Calculated properties

| Crystal | Space group | Case | Method | Result |
|---|---|---|---|---|
| AlB2N3 | Fmm2 | 2 GPa | r2SCAN+rVV10 | longest distance from Al to its first shell of neighbours 1.791 Å; change in volume -4.377 % |
| HfNb7N8 | Cmmm | - | DFT (PBEsol) | formation energy -1.32 eV/atom |
| SrGa2 | P6/mmm | - | PET-MAD-S 1.6 (machine-learned potential) | elastic constant C44 29.07 GPa; Poisson's ratio (Hill average) 0.201; longitudinal speed of sound in a polycrystal 4.328 km/s; transverse speed of sound in a polycrystal 2.647 km/s; elastic Debye temperature 296.2 K |
| In5AlP3As3 | P3m1 | [11-20], [1-100] shear strain component = +1.8% | PET-OMAD-S (machine-learned potential) | energy relative to the unstrained cell 0.882 meV/atom; shear stress 0.597 GPa |
| Y6TaNbO14 | C2/m | -1.5% biaxial strain parallel to (010) | DFT (PBE) | lattice constant a 10.38 Å; lattice constant b 7.545 Å; lattice constant c 7.396 Å; density 5.913 g/cm³; mean distance to the nearest neighbour 2.098 Å; shortest distance from Y to its first shell of neighbours 2.207 Å |
| Sn2HfTiO6 | P4/mmm | - | DFT (PBEsol) | formation energy -2.37 eV/atom |
| cubic antiperovskite Na3OCl | - | +1% biaxial strain parallel to (111) | GW (G0W0 from PBEsol) | calculated smallest direct gap 4.045 eV |
| Cd4SSe2Te | P3m1 | +0.5% biaxial strain parallel to (0001) | DFT (PBE) | volume 30.3 Å³/atom |
| In3GaSe2S2 | P3m1 | -4.5% biaxial strain in the (0001) plane, other dimensions held | HSE06@PBE | calculated band gap 1.90 eV |
| TiVO4 | Cmmm | +1.2% biaxial strain in the (100) plane | DFT (PBEsol) | density of states within about 0.2 eV of the Fermi level 0.488 states/eV per atom; spin polarisation near the Fermi level 98.58 %; largest spin moment on one atom 0.923 μB; energy relative to the unstrained cell 4.930 meV/atom; mean in-plane stress, positive in tension 6.756 GPa |
| In4GaAlAs6 | Cm | 4 GPa | r2SCANh | calculated band gap 1.26 eV |
| WReO6 | - | sheet, both in-plane lattice constants changed by -1% | DFT (PBEsol) | density of states within about 0.2 eV of the Fermi level 0.229 states/eV per atom; energy relative to the unstrained cell 4.052 meV/atom; mean in-plane stress, positive in tension -3.543 N/m |